a shorted capacitor of polar (Pca21) Hf0.5Zr0.5O2 (001) between W(110) electrodes, 8 cation planes thick, ordered alloy, bcc W strained to fit the film, abrupt single-domain model, polarization counted from cubic fluorite, with 1/2 H added for each outermost cation at its top interface, polarized toward the top interface, at the interface that the polarization points away from
functional: r2SCAN+rVV10
remark: not checked against measurements
surface density of contacts between the film's O and the electrode's W: 18.9 per nm²
minimum O(film)–W(electrode) interatomic distance d$_{min}$: 2.07 Å
average O(film)–W(electrode) bond length: 2.18 Å
surface density of contacts between the film's Zr and the electrode's W: 13.9 per nm²
minimum Zr(film)–W(electrode) interatomic distance d$_{min}$: 2.94 Å
average Zr(film)–W(electrode) bond length: 3.41 Å